Calculated properties

compound, space group, case, method, substitution energy [eV]
marcasite-type NiSe2, "Pnnm, no. 58", "Pt_Ni defect, 1 out of 8", GGA-PBEsol, 0.21
Ba2F2BrI, "P4mm, no. 99", "Te_Br defect, 1 out of 4", PET-OMat-S (machine-learned potential), 2.96